Computed values

Yb$_{3}$Zn$_{11}$ (space group Immm) / r2SCAN / imaginary dielectric function ε$_{2}$ (interband only) at 0.5 eV 101 / imaginary dielectric function ε$_{2}$ (interband only) at 0.75 eV 78 / imaginary dielectric function ε$_{2}$ (interband only) at 1 eV 51 / imaginary dielectric function ε$_{2}$ (interband only) at 1.25 eV 40 / imaginary dielectric function ε$_{2}$ (interband only) at 1.5 eV 32 / imaginary dielectric function ε$_{2}$ (interband only) at 2 eV 19
MnRuPtZn (space group F-43m) / r2SCAN / imaginary dielectric function ε$_{2}$ (interband only) at 0.5 eV 57 / imaginary dielectric function ε$_{2}$ (interband only) at 0.75 eV 48 / imaginary dielectric function ε$_{2}$ (interband only) at 1 eV 43 / imaginary dielectric function ε$_{2}$ (interband only) at 1.25 eV 40 / imaginary dielectric function ε$_{2}$ (interband only) at 1.5 eV 31 / imaginary dielectric function ε$_{2}$ (interband only) at 2 eV 26
Sr$_{2}$ZnSn$_{3}$ (space group Cm) / r2SCAN / imaginary dielectric function ε$_{2}$ (interband only) at 0.5 eV 9.7 / imaginary dielectric function ε$_{2}$ (interband only) at 0.75 eV 9.9 / imaginary dielectric function ε$_{2}$ (interband only) at 1 eV 25 / imaginary dielectric function ε$_{2}$ (interband only) at 1.25 eV 25 / imaginary dielectric function ε$_{2}$ (interband only) at 1.5 eV 15 / imaginary dielectric function ε$_{2}$ (interband only) at 2 eV 18
La$_{2}$Pd$_{3}$Zn$_{6}$ (space group P-62m) / r2SCAN / imaginary dielectric function ε$_{2}$ (interband only) at 0.5 eV 85 / imaginary dielectric function ε$_{2}$ (interband only) at 0.75 eV 60 / imaginary dielectric function ε$_{2}$ (interband only) at 1 eV 41 / imaginary dielectric function ε$_{2}$ (interband only) at 1.25 eV 35 / imaginary dielectric function ε$_{2}$ (interband only) at 1.5 eV 29 / imaginary dielectric function ε$_{2}$ (interband only) at 2 eV 17
Cs$_{2}$CdZnSb$_{2}$ (space group Ibam) / r2SCAN+rVV10 / imaginary dielectric function ε$_{2}$ (interband only) at 0.5 eV 0.19 / imaginary dielectric function ε$_{2}$ (interband only) at 0.75 eV 0.84 / imaginary dielectric function ε$_{2}$ (interband only) at 1 eV 0.98 / imaginary dielectric function ε$_{2}$ (interband only) at 1.25 eV 1.1 / imaginary dielectric function ε$_{2}$ (interband only) at 1.5 eV 2.9 / imaginary dielectric function ε$_{2}$ (interband only) at 2 eV 4.5
Y$_{3}$Ni$_{8}$Ga (space group R3m) / r2SCAN / imaginary dielectric function ε$_{2}$ (interband only) at 0.5 eV 71 / imaginary dielectric function ε$_{2}$ (interband only) at 0.75 eV 51 / imaginary dielectric function ε$_{2}$ (interband only) at 1 eV 44 / imaginary dielectric function ε$_{2}$ (interband only) at 1.25 eV 38 / imaginary dielectric function ε$_{2}$ (interband only) at 1.5 eV 30 / imaginary dielectric function ε$_{2}$ (interband only) at 2 eV 22
Co$_{4}$Si$_{5}$ (space group P2$_{1}$/m) / r2SCAN / imaginary dielectric function ε$_{2}$ (interband only) at 0.5 eV 14 / imaginary dielectric function ε$_{2}$ (interband only) at 0.75 eV 9.2 / imaginary dielectric function ε$_{2}$ (interband only) at 1 eV 11 / imaginary dielectric function ε$_{2}$ (interband only) at 1.25 eV 12 / imaginary dielectric function ε$_{2}$ (interband only) at 1.5 eV 17 / imaginary dielectric function ε$_{2}$ (interband only) at 2 eV 17
Zr4RhPd (space group P4/mcc) / r2SCAN / imaginary dielectric function ε$_{2}$ (interband only) at 0.5 eV 111 / imaginary dielectric function ε$_{2}$ (interband only) at 0.75 eV 72 / imaginary dielectric function ε$_{2}$ (interband only) at 1 eV 47 / imaginary dielectric function ε$_{2}$ (interband only) at 1.25 eV 39 / imaginary dielectric function ε$_{2}$ (interband only) at 1.5 eV 34 / imaginary dielectric function ε$_{2}$ (interband only) at 2 eV 23
InN (space group F-43m) / r2SCAN / imaginary dielectric function ε$_{2}$ (interband only) at 3 eV 2.7 / imaginary dielectric function ε$_{2}$ (interband only) at 5 eV 4.3
SrIn$_{4}$Sn (space group P6/mmm) / r2SCAN / imaginary dielectric function ε$_{2}$ (interband only) at 3 eV 7.9 / imaginary dielectric function ε$_{2}$ (interband only) at 5 eV 2.8
Th$_{4}$Sb$_{3}$N$_{4}$ (space group Amm2) / r2SCAN / imaginary dielectric function ε$_{2}$ (interband only) at 3 eV 7.7 / imaginary dielectric function ε$_{2}$ (interband only) at 5 eV 10
Ba$_{3}$Sr$_{2}$Au$_{4}$Zn$_{2}$ (space group P-3m1) / r2SCAN+rVV10 / imaginary dielectric function ε$_{2}$ (interband only) at 0.5 eV 56 / imaginary dielectric function ε$_{2}$ (interband only) at 0.75 eV 40 / imaginary dielectric function ε$_{2}$ (interband only) at 1 eV 32 / imaginary dielectric function ε$_{2}$ (interband only) at 1.25 eV 27 / imaginary dielectric function ε$_{2}$ (interband only) at 1.5 eV 18 / imaginary dielectric function ε$_{2}$ (interband only) at 2 eV 8.2